Simulation summary

1. PdTe2 (P-3m1): rVV10 DOS near E_F (about ±0.2 eV) 0.518 states/eV per atom, mean magnitude of the group velocity on the Fermi surface 6.163 10⁵ m/s
2. SnSiO4 (Cmmm), -3% biaxial strain in the (001) plane: DFT-LDA mean atomic volume 9.3 Å³ per atom
3. brannerite-type MnV2O6 (C2/m), -3% biaxial strain in the (010) plane, other dimensions held: DFT (PBEsol) magnetic moment per atom 0.55 μB/atom
4. WMo (R-3m), on the lattice of NbMo: DFT (PBE) calculated electronic band gap 0.00 eV
5. hexagonal TaSiC2 (P63mc, no. 186): SevenNet-0 (machine-learned potential) frequency of the lowest Γ-point optical mode (negative values denote imaginary frequencies) 55.75 1/cm
6. cubic Sr2ZrTiO6 (Fm-3m, no. 225): DFT (PBE) (remark: doubtful: it includes the strain energy of another functional's geometry) heat of formation -3.18 eV/atom
7. CdZn5O6 (P3m1), -0.5% biaxial strain in the (0001) plane: DFT (PBE) strain energy E_s 0.303 meV atom⁻¹, half-trace of the in-plane stress tensor (compression negative) -0.942 GPa
8. monoclinic In5AlN4P2 (Cm, no. 8): DFT (PBE) heat of formation -0.06 eV/atom
9. rhombohedral Hf2CO (R-3m, no. 166): revTPSS (remark: doubtful: it includes the strain energy of another functional's geometry) heat of formation -1.90 eV/atom
10. monoclinic InGa3Al2N6 (Cm, no. 8): PBE+D3(BJ) (remark: doubtful: it includes the strain energy of another functional's geometry) heat of formation -0.77 eV/atom
11. cubic CoCu2 (Fm-3m, no. 225): DFT (PBEsol) lattice parameter a 5.434 Å, ρ_calc 7.702 g/cm3, avg. NN distance r_NN 2.353 Å
12. orthorhombic Ni3Cu3Sn2 (Pmm2, no. 25), (001)-plane biaxial strain: +2.4%: DFT-LDA strain perpendicular to the (001) plane -2.812 %
13. hexagonal cobalt(II) telluride (P63/mmc, no. 194), +1.5% (0001) biaxial strain, out-of-plane dimension fixed: r²SCAN+SOC DOS at E_F 0.730 states/eV per atom, strain energy E_s 6.822 meV atom⁻¹, half-trace of the in-plane stress tensor (compression negative) 4.062 GPa
14. trigonal Ge5Si2C (P3m1, no. 156), (0001)-plane biaxial strain: +1%: GFN1-xTB (tight binding) mean atomic volume 21.2 Å³ per atom
15. monoclinic Co2SnO5 (C2/c, no. 15): PBE+U magnetic moment per atom 0.00 μB/atom
16. trigonal MgZnO2 (P3m1, no. 156), (0001)-plane biaxial strain: +3%: DFT (PBE) mean atomic volume 12.6 Å³ per atom
17. monoclinic cadmium metastannate (C2/m, no. 12), -2.4% (100) biaxial strain, out-of-plane dimension fixed: DFT (PBEsol) (remark: doubtful) m_h* (harmonic average over directions) 1.114 m₀
18. cubic Cs2LiBiBr6 (Fm-3m, no. 225), +0.5% axial strain in the [111] direction: PBE+D3 mean atomic volume 35.6 Å³ per atom
19. orthorhombic Na2CaSe2 (Ibam, no. 72): DFT (PBEsol) ρ_calc 2.740 g/cm3, avg. NN distance r_NN 2.817 Å, lattice parameter a 7.589 Å, b 10.64 Å, c lattice constant 7.325 Å, average distance from the Ca site to its 4 nearest neighbors 2.817 Å
20. Cd2Zn2S3Se (Cm): DFT (PBEsol) conduction-band effective mass 0.12 m₀
21. tetragonal potassium hexabromostannate (P4/mnc, no. 128), (001)-plane biaxial strain: +2.4%: PBE0@PBE calculated minimum direct band gap 3.291 eV
22. orthorhombic AuIn4 (Ccce, no. 68), (010)-plane biaxial strain: +2%: r2SCAN meta-GGA lattice parameter a 6.559 Å, b 11.77 Å, c lattice constant 6.556 Å, ρ_calc 8.611 g/cm3, avg. NN distance r_NN 2.876 Å, shortest bond length from Au to its first coordination sphere 2.876 Å
23. VCrBr6, nanosheet: DFT (PBEsol) avg. NN distance r_NN 2.485 Å, geometric thickness (center to center of the outermost atoms) 2.859 Å, lattice parameter a 6.331 Å, average distance from the Br site to its 2 nearest neighbors 2.493 Å
24. tetragonal Nb3P (I-42m, no. 121): WC (remark: doubtful: the average over energy may be far from the value at the Fermi level itself, and can even change the other way) DOS near E_F (about ±0.4 eV) 0.837 states/eV per atom